crystal  symmetry  case  functional  remark  result
Rh vacancy in the (110) surface of fcc Rh  -  bulk-terminated surface  DFT (PBEsol)  the same calculation in r2SCAN missed its lab check on pure metals' adatoms  energy barrier to migration parallel to [-110] 1.29 eV; diffusion activation energy EA ∥ [-110] (formation plus migration) 1.86 eV; barrier height for migration crosswise to [-110] 1.65 eV; activation energy for diffusion perpendicular to [-110] (sum of formation and migration energies) 2.22 eV
amorphous TiO2 with 4.1 OH/nm²  -  reaction O-[C4H12NSi]* + Ru(EtCp)2 → O-Ru(EtCp)* + [C4H12NSi]EtCp* (Ru(EtCp)2 = bis(ethylcyclopentadienyl)ruthenium) at a full inhibitor layer of bis(dimethylamino)dimethylsilane (bound by SiMe2(NMe2)2 + H* → SiC4H12N* + C2H7N; 2.0 per nm²), less one molecule per cell,, surface cell area 1.46 nm²  r2SCAN+rVV10  an unconfirmed saddle; one patch of a glass that a learned potential made  Bader charge on the reacting O atom in the transition state -1.33 e; Bader charge on the reacting Si atom in the transition state 2.95 e; Bader charge on the reacting Ru atom in the transition state 0.77 e; Bader charge on the reacting C atom in the transition state -0.39 e
gas-phase silylation Ni(tmeda)Cl2 + Si2H6 → Ni(tmeda)(SiH3)Cl + SiH3Cl  -  tmeda: tetramethylethylenediamine  PBE0-D3(BJ)//ωB97X-D3(BJ)  not checked against measurements  enthalpy of activation at 298 K (singlet pathway, from separated reactants) 112.1 kJ mol⁻¹
the aqueous cleavage of the Si-F bond of SiH3-F by water  -  3 further explicit waters, in pure water, associative path  ωB97M-V/SMD//B3LYP-D4  this method missed its lab check  electronic energy change on forming the reactant complex from the isolated reactants -12.6 kJ mol⁻¹; relative electronic energy of the first intermediate (adduct, separated reactants = 0) -23.2 kJ mol⁻¹; second-step (2 H transfers) transition-state electronic energy relative to the reactants at infinite separation 21.4 kJ mol⁻¹; electronic energy of the second intermediate (adduct) relative to the isolated reactants 20.8 kJ mol⁻¹; electronic energy of the third transition state relative to the separated reactants (Si-F breaks and 2 H transfers) 23.1 kJ/mol; ΔEel(separated reactants → product complex) -2.6 kJ mol⁻¹
rutile germanium dioxide  P42/mnm, No. 136  vacancy–As complex (V_{Ge}–As_{Ge}), charge -3, atom: O with 1 As at 1.71 Å and 1 Ge at 1.81 Å, 1.7 Å from the defect  PBEsol ΔSCF on r2SCAN geometries  such values missed their lab check  ΔEB(O 1s) relative to the perfect crystal -1.74 eV
dissociative electron capture by gaseous CBr2 to give CBr + Br⁻  -  -  CCSD(T)//ωB97X-D3(BJ)  not checked against measurements  0 K thermochemical threshold energy -0.62 eV
bulk ZrF4  C2/c  etch reaction ZrF4(s) + Hdmae(g) → ZrF3(dmae)(g) + HF(g) (dmae = 2-dimethylaminoethoxide)  r2SCAN+rVV10  -  overall ΔE per removed atom 2.30 eV
zinc-blende gallium arsenide  F-43m, No. 216  substitutional F impurity at the As site (F_{As}), defect charge +2, F relaxes away from the ideal site  r2SCAN meta-GGA  -  off-centre shift of fluorine relative to the lattice site 0.80 Å
the gas-phase dissociative ionization e⁻ + ScCl3(NHMe2) → ScCl3⁺ + HNMe2 + 2 e⁻  -  -  r2SCAN-D4//ωB97X-D3(BJ)  not checked against measurements  0 K thermochemical threshold energy 12.43 eV
gas-phase dissociation MoOCl(OiPr)⁺ → MoCl(OiPr) + O⁺  -  -  ωB97M-V//ωB97X-D3(BJ)  not checked against measurements  energy change on dissociation at 0 K 12.33 eV
low-density amorphous InGaZnO4 (5.53 g/cm³)  -  O atom (bonded to 2 In and 2 Zn; 3.59 Å from the defect) at an O vacancy (charge 0; the missing O was bonded to 3 In and 1 Zn; nearest metals In at 1.7 Å, Zn at 2.0 Å, In at 2.5 Å, In at 2.9 Å and In at 2.9 Å)  r2SCAN meta-GGA  such values missed their lab check; a learned potential made the glass  electric quadrupole coupling constant C_Q of the O-17 nucleus 2.28 MHz; EFG tensor asymmetry 0.61
β-silicon nitride  -  vacancy–Ge complex (V_{N}–Ge_{Si}), charge 0, spin 1/2, on the N site with 3 Si at a mean 1.73 Å, about Cs symmetry, nucleus: N with 3 Si at 1.72 to 1.73 Å, 1.72 Å from the atom with the most spin, mean of 2 alike  DD-PBE0 on HSE06 geometries  -  a_iso(¹⁴N) 13.7 MHz; ¹⁴N dipolar HFCC A_dip (A∥ = A_iso + 2A_dip) 2.26 MHz; ¹⁴N NQCC -2.30 MHz; spin density integrated over the atom's Voronoi cell 0.044 electrons
Si (Fd-3m) with Te on 0.463% of the Si sites (2.3×10²⁰ cm⁻³)  -  periodic array of neutral dopants, at the undoped r2SCAN lattice, site symmetry -43m  r2SCAN meta-GGA  not checked against measurements  mean bond distance between the tellurium atom and its first neighbours 2.660 Å; deviation of the tellurium position from the ideal site 0.00 Å; average first-shell distance around the replaced atom in the undoped lattice 2.357 Å
amorphous oxide of In and Zn in the atomic ratio 1:3  -  O atom (neighbours Zn at 1.97 Å (which has 4 O), Zn at 2.00 Å (4 O), In at 2.08 Å (5 O), In at 2.37 Å (5 O); 2.54 Å from the defect) at an O vacancy holding two H (charge 0; as two H on metals; the missing O was bonded to 3 In and 1 Zn; nearest metals In at 2.1 Å, Zn at 2.1 Å, In at 2.2 Å, In at 2.6 Å and Zn at 2.9 Å)  LAK ΔSCF on r2SCAN geometries  not checked against measurements; a learned potential made the glass  O 1s core-level binding energy shift relative to the O average in the defect-free film 0.03 eV
amorphous In-Ga-Zn-O (In:Ga:Zn = 1:1:2)  -  O atom (bonded to 2 Ga and 1 Zn; 3.04 Å from the defect) at an O vacancy (charge +2; the missing O was bonded to 1 In, 1 Ga and 2 Zn; nearest metals Zn at 2.4 Å, In at 2.4 Å, Zn at 2.6 Å, Ga at 2.8 Å and Ga at 3.6 Å)  r2SCAN meta-GGA  not checked against measurements; a learned potential made the glass; includes a lasting rearrangement of the glass; without the cell's charged background, about 0.2 eV higher per unit of positive charge; with the core hole its sign may differ  initial-state O 1s core-level shift (CLS) from the mean O binding energy in the defect-free film -0.16 eV; ΔEB(O 1s, initial state) with respect to the same site in the defect-free cell 0.32 eV
gaseous AlMe3(OH2)  -  name: aquatrimethylaluminium  PBE0-D3(BJ)//ωB97X-D3(BJ)  not checked against measurements; more diffuse functions might bind the anion more  adiabatic electron affinity EA_ad 0.27 eV; VDE (anion) 0.35 eV